* AuAlSSe (Pmn2_1): WC density of states within about 0.2 eV of the Fermi energy 0.205 states/eV per atom
* Ni7Ru (Im-3m), lattice fixed to that of Fe7Ru: DFT (LDA) density of states within about 0.2 eV of the Fermi energy 1.887 states/eV per atom, maximum local spin moment 0.000 Bohr magnetons
* TiTaSi2 (P-6m2), -1.2% biaxial strain in the (010) plane: DFT (PBE) density of states within about 0.2 eV of the Fermi energy 0.479 states/eV per atom, ⟨vF⟩ 5.842 10⁵ m/s
* Co2InSb (P21): DFT (LDA) (remark: doubtful: the average over energy may be far from the value at the Fermi level itself, and can even change the other way) density of states within about 0.2 eV of the Fermi energy 0.629 states/eV per atom
* fcc platinum: DFT (PBE) density of states within about 0.2 eV of the Fermi energy 1.869 states/eV per atom, ⟨vF⟩ 4.131 10⁵ m/s
* Mo2ReS3Se3, ultrathin sheet, under an in-plane biaxial strain of -1.5%: DFT (r2SCAN) (remark: doubtful: the average over energy may be far from the value at the Fermi level itself, and can even change the other way) density of states within about 0.2 eV of the Fermi energy 0.654 states/eV per atom
* CdZnSi (P-6m2): DFT (PBE) density of states within about 0.2 eV of the Fermi energy 0.401 states/eV per atom
* lanthanum ferrite (LaFeO3) (Pm-3m): DFT (r2SCAN) density of states within about 0.2 eV of the Fermi energy 0.334 states/eV per atom, spin polarisation in the vicinity of the Fermi level -43.01 %, maximum local spin moment 3.277 Bohr magnetons [expt.: LaFeO3 (Pnma): ordered moment = 4.6 μB (for Fe)]
* Ta3S4 (C2/m), uniaxially strained by +1% along [100]: DFT (PBE) density of states within about 0.2 eV of the Fermi energy 0.407 states/eV per atom, energy relative to the unstrained structure 0.727 meV atom⁻¹, tension-positive uniaxial stress 1.364 GPa
* NbWS2Se2, sheet, -0.75% biaxial strain in its plane: RPBE density of states within about 0.2 eV of the Fermi energy 0.548 states/eV per atom
* copper antimony diselenide (CuSbSe2) (R-3m): DFT (PBEsol) density of states within about 0.2 eV of the Fermi energy 0.241 states/eV per atom, ⟨vF⟩ 6.402 10⁵ m/s
* CuSnO2, ultrathin sheet, under an in-plane biaxial strain of +2.4%: DFT (PBE) density of states within about 0.2 eV of the Fermi energy 0.314 states/eV per atom